* monoclinic Cu2 K3 Na1 P2 [Pm]: DFT (r2SCAN) computed band gap 1.16 eV
* RaCoO2Cl [Cmcm]: r²SCAN+U computed band gap 2.19 eV
* rhombohedral Al7 Zr6 [R-3m]: DFT (r2SCAN) computed band gap 0.00 eV
* tetragonal Co1 Ge4 La2 Pd3 [P4mm]: DFT (r2SCAN) computed band gap 0.00 eV
* hexagonal Mo3 Se4 Te2 [P-6m2]: hybrid DFT (HSE06) computed band gap 0.88 eV
* monoclinic Hf1 N4 Pu2 U1 [P2/m]: hybrid DFT (HSE06) computed band gap 0.00 eV
* orthorhombic La2 Pt1 Sn4 [Amm2]: DFT (r2SCAN) computed band gap 0.00 eV
* Ba2Mn3Bi2O2 [I4/mmm]: DFT (r2SCAN) computed band gap 0.00 eV
* trigonal F10 Fr1 Lu3 [P3m1]: DFT (r2SCAN) computed band gap 6.76 eV
* Sc4PCl6 [Pbam]: hybrid DFT (HSE06) computed band gap 0.00 eV
* tetragonal O4 Rh1 Sr2 [I4_1/acd]: hybrid DFT (HSE06) computed band gap 1.24 eV
* monoclinic C3H5N5O2 [C2/c]: hybrid DFT (HSE06) computed band gap 4.55 eV
* triclinic Cl6 Cs1 H1 Os1 [P-1]: r²SCAN+rVV10 computed band gap 0.53 eV
* CuNi4InSe8 [F-43m]: hybrid DFT (HSE06) computed band gap 0.00 eV
* C15H16N2O6 [P21]: hybrid DFT (HSE06) computed band gap 4.65 eV
* rhombohedral Ag1 Cl6 Na2 Tl1 [R3]: hybrid DFT (HSE06) computed band gap 1.99 eV